Compound  Symmetry  System  Method  Remark  Result
triclinic C14H8AuP6O2  P-1  under 3 GPa  HSE06+D3(BJ)  -  density of states within about 0.4 eV of the Fermi level 0.069 states/eV per atom
4H(b)-tantalum diselenide  -  -2.4% biaxial strain parallel to (10-10)  r2SCAN+D3(BJ)  -  density of states within about 0.4 eV of the Fermi level 0.519 states/eV per atom; energy relative to the unstrained cell 9.463 meV/atom; mean in-plane stress, positive in tension -2.899 GPa
Au8Ag3  C2/m  -  OFR2  -  density of states within about 0.4 eV of the Fermi level 0.269 states/eV per atom
monoclinic Cu-Ag-In compound Cu3Ag6In2  C2/m  -  MS1  -  density of states within about 0.4 eV of the Fermi level 0.287 states/eV per atom
tetragonal Ti-Mn-Fe compound Ti4Mn3Fe  I4/mmm  I4/mmm chemical order, 42% hetero-pairs  PBEsol  -  density of states within about 0.4 eV of the Fermi level 1.053 states/eV per atom; energy relative to the P4/mmm order -0.912 meV/atom
La2Pt8P  Amm2  +1.6% uniaxial strain along [100]  r2SCAN  -  density of states within about 0.4 eV of the Fermi level 0.438 states/eV per atom; energy relative to the unstrained cell 2.887 meV/atom; uniaxial stress, positive in tension 3.106 GPa
tetragonal Hf4NiSb (hafnium nickel antimonide)  P4/mcc  -  r2SCAN  -  density of states within about 0.4 eV of the Fermi level 0.871 states/eV per atom
NbCo6Ti5  Cmmm  -  r2SCAN  doubtful: the average over energy may be far from the value at the Fermi level itself, and can even change the other way  density of states within about 0.4 eV of the Fermi level 0.661 states/eV per atom
tetragonal Ta-Mn-Co-Rh compound TaMnCoRh  I-4m2  -  LDA  -  density of states within about 0.4 eV of the Fermi level 1.085 states/eV per atom; largest spin moment on one atom 1.727 μB
monoclinic TaWS2Se2  Pm  -  rev-vdW-DF2  -  density of states within about 0.4 eV of the Fermi level 0.361 states/eV per atom
orthorhombic nickel digermanide  Cmce  -  r2SCAN  -  density of states within about 0.4 eV of the Fermi level 0.353 states/eV per atom
monoclinic W-Mo compound W5Mo7  P2/m  -2% biaxial strain parallel to (001)  r2SCAN-L  doubtful  density of states within about 0.4 eV of the Fermi level 0.543 states/eV per atom
tetragonal Ru-Co-Ni-Zn compound Ru2Co11NiZn2  I4/mmm  +2% biaxial strain parallel to (001)  LDA  -  density of states within about 0.4 eV of the Fermi level 1.665 states/eV per atom; spin polarisation near the Fermi level -21.37 %; largest spin moment on one atom 1.350 μB
tetragonal Pd-Al-Sn compound Pd9AlSn2  P4/mmm  -  r2SCAN  -  density of states within about 0.4 eV of the Fermi level 0.570 states/eV per atom
HfNb3In2  P1  -2% biaxial strain in the (001) plane  optB88-vdW  -  density of states within about 0.4 eV of the Fermi level 0.768 states/eV per atom
orthorhombic BaCu4Se3 (barium copper selenide)  Cmcm  +1.5% biaxial strain parallel to (100)  LDA  -  density of states within about 0.4 eV of the Fermi level 0.083 states/eV per atom